Calculated properties

## KTmZrSe4 (space group P2/c)
DD-RSH-CAM results
remark: 4f levels left out
calculated energy by which the lowest direct gap exceeds the band gap with the DD-RSH-CAM functional: 0.00 eV

## zinc-blende GaAs (space group F-43m)
DD-RSH-CAM with spin-orbit coupling results
calculated energy by which the lowest direct gap exceeds the band gap with the DD-RSH-CAM functional: 0.00 eV

## CsHgCl3 (space group P32)
DD-RSH-CAM with spin-orbit coupling results
calculated energy by which the lowest direct gap exceeds the band gap with the DD-RSH-CAM functional: 0.29 eV

## AsS7 (space group P1)
DD-RSH-CAM with spin-orbit coupling results
calculated energy by which the lowest direct gap exceeds the band gap with the DD-RSH-CAM functional: 0.16 eV

## T2-Al2MgC2
DD-RSH-CAM results
calculated energy by which the lowest direct gap exceeds the band gap with the DD-RSH-CAM functional: 1.36 eV

## Nb3YO6 (space group #182)
DD-RSH-CAM with spin-orbit coupling results
calculated energy by which the lowest direct gap exceeds the band gap with the DD-RSH-CAM functional: 0.00 eV

## HgAl2F6 (space group Fd-3m)
DD-RSH-CAM with spin-orbit coupling results
calculated energy by which the lowest direct gap exceeds the band gap with the DD-RSH-CAM functional: 0.42 eV

## Y2Te2O7 (space group #13)
DD-RSH-CAM with spin-orbit coupling results
calculated energy by which the lowest direct gap exceeds the band gap with the DD-RSH-CAM functional: 0.19 eV

## ordered Zn2In0.75Ga1.25O5 (space group #194)
DD-RSH-CAM with spin-orbit coupling results
calculated energy by which the lowest direct gap exceeds the band gap with the DD-RSH-CAM functional: 0.00 eV

## ordered CsBa0.5Ca0.5H3 (space group #225)
DD-RSH-CAM with spin-orbit coupling results
calculated energy by which the lowest direct gap exceeds the band gap with the DD-RSH-CAM functional: 0.00 eV

## monoclinic La2SiO5
DD-RSH-CAM with spin-orbit coupling results
calculated energy by which the lowest direct gap exceeds the band gap with the DD-RSH-CAM functional: 0.05 eV

## MgWN2 (space group R3m)
DD-RSH-CAM with spin-orbit coupling results
calculated energy by which the lowest direct gap exceeds the band gap with the DD-RSH-CAM functional: 0.83 eV

## LaSiTe3 (space group R-3)
DD-RSH-CAM with spin-orbit coupling results
calculated energy by which the lowest direct gap exceeds the band gap with the DD-RSH-CAM functional: 0.13 eV

## Lu2Sc2O6H2Se (space group #166)
DD-RSH-CAM with spin-orbit coupling results
calculated energy by which the lowest direct gap exceeds the band gap with the DD-RSH-CAM functional: 0.00 eV

## Ag4SO4Te (space group #198)
DD-RSH-CAM with spin-orbit coupling results
calculated energy by which the lowest direct gap exceeds the band gap with the DD-RSH-CAM functional: 0.09 eV

## LiAcMo6Se6S2 (space group P1)
DD-RSH-CAM with spin-orbit coupling results
calculated energy by which the lowest direct gap exceeds the band gap with the DD-RSH-CAM functional: 0.17 eV

## As17H17S23 (space group #1)
DD-RSH-CAM with spin-orbit coupling results
calculated energy by which the lowest direct gap exceeds the band gap with the DD-RSH-CAM functional: 0.00 eV

## wurtzite-derived CdGeN2
DD-RSH-CAM with spin-orbit coupling results
calculated energy by which the lowest direct gap exceeds the band gap with the DD-RSH-CAM functional: 0.00 eV

## Ta2Th2O9 (space group #20)
DD-RSH-CAM with spin-orbit coupling results
calculated energy by which the lowest direct gap exceeds the band gap with the DD-RSH-CAM functional: 0.00 eV

## CaPo (space group #225)
DD-RSH-CAM with spin-orbit coupling results
calculated energy by which the lowest direct gap exceeds the band gap with the DD-RSH-CAM functional: 0.30 eV

## Ga2ScLuSrOS6 (space group #149)
DD-RSH-CAM with spin-orbit coupling results
calculated energy by which the lowest direct gap exceeds the band gap with the DD-RSH-CAM functional: 0.35 eV

## WBaS4 (space group #62)
DD-RSH-CAM with spin-orbit coupling results
calculated energy by which the lowest direct gap exceeds the band gap with the DD-RSH-CAM functional: 0.17 eV

## SeO2 (space group Pmc21)
DD-RSH-CAM with spin-orbit coupling results
calculated energy by which the lowest direct gap exceeds the band gap with the DD-RSH-CAM functional: 0.28 eV

## ordered In0.75Ga0.25N (space group #31)
DD-RSH-CAM with spin-orbit coupling results
calculated energy by which the lowest direct gap exceeds the band gap with the DD-RSH-CAM functional: 0.00 eV

## ScAgCs2Cl6 (space group #225)
DD-RSH-CAM with spin-orbit coupling results
calculated energy by which the lowest direct gap exceeds the band gap with the DD-RSH-CAM functional: 0.07 eV

## ordered ZnGe0.5Si0.5As2 (space group #82)
DD-RSH-CAM with spin-orbit coupling results
calculated energy by which the lowest direct gap exceeds the band gap with the DD-RSH-CAM functional: 0.16 eV

## HfSrRb2O4 (space group #13)
DD-RSH-CAM with spin-orbit coupling results
calculated energy by which the lowest direct gap exceeds the band gap with the DD-RSH-CAM functional: 0.10 eV

## SnZnN2 (space group #115)
DD-RSH-CAM with spin-orbit coupling results
calculated energy by which the lowest direct gap exceeds the band gap with the DD-RSH-CAM functional: 0.00 eV

## SrLiAs (space group #187)
DD-RSH-CAM with spin-orbit coupling results
calculated energy by which the lowest direct gap exceeds the band gap with the DD-RSH-CAM functional: 0.31 eV

## HgAgKGeS4 (space group #82)
DD-RSH-CAM with spin-orbit coupling results
calculated energy by which the lowest direct gap exceeds the band gap with the DD-RSH-CAM functional: 0.49 eV

## Ac3AlTe6 (space group P21212)
DD-RSH-CAM with spin-orbit coupling results
calculated energy by which the lowest direct gap exceeds the band gap with the DD-RSH-CAM functional: 0.00 eV

## KDyP2O7·2H2O (space group #14)
DD-RSH-CAM results
remark: 4f levels left out
calculated energy by which the lowest direct gap exceeds the band gap with the DD-RSH-CAM functional: 0.00 eV